First-principles data

| formula | space group | case | method | remark | result | lab value |
|---|---|---|---|---|---|---|
| orthorhombic V$_{2}$CaO$_{5}$ | Pmmn | selenium atom occupying a vanadium lattice site, on 1 of 8 sublattice sites | hybrid DFT (HSE06) | doubtful | calculated widest band gap in the vicinity of the Fermi level 2.666 eV | - |
| thortveitite-type In$_{2}$Ge$_{2}$O$_{7}$ | C2/m | silicon atom occupying a germanium lattice site, x_Si = 25% | DFT (LDA) | - | calculated widest band gap in the vicinity of the Fermi level 2.481 eV; calculated gap between the highest occupied and lowest unoccupied levels 2.481 eV | undoped In2Ge2O7 (C2/m): band gap 4.43 eV |
| Hf4ZrS10 | C2/m | - | ωB97X | - | calculated widest band gap in the vicinity of the Fermi level 6.364 eV; calculated gap between the highest occupied and lowest unoccupied levels 6.364 eV | - |
| monoclinic InNaK$_{2}$As$_{2}$ | C2/c | neutral potassium-on-indium antisite defect, supercell size: 24 atoms | HSEsol | - | calculated widest band gap in the vicinity of the Fermi level 0.699 eV; calculated gap between the highest occupied and lowest unoccupied levels 0.000 eV; largest local spin magnetic moment μ$_{spin}$ 0.336 Bohr magnetons | - |